r²SCAN ΔSCF on r²SCAN+rVV10 geometries predicts that a Hf atom (bonded to 4 Cl, and to 2 F of the surface) of intact adsorbed HfCl4 on HfO<sub>2</sub> (amorphous, 6.7 surface F per nm²) (coverage 0.84 per nm²) (remark: not checked against measurements; one small patch, and a learned potential made the glass; the surface is metastable, as it has a lower form; a bond of the surface opens; less sure for a transition metal in a compound) has a Hf 4f7/2 chemical shift referenced to the hafnium atom bonded to 4 Cl in the free HfCl<sub>4</sub> molecule of -1.38 eV, a ΔBE_initial(Hf 4f7/2) vs. Hf bonded to 4 Cl in HfCl<sub>4</sub>(g) of -0.41 eV and a core-hole screening part of the Hf 4f7/2 CLS relative to Hf coordinated to 4 Cl in an isolated HfCl<sub>4</sub> molecule of -0.97 eV.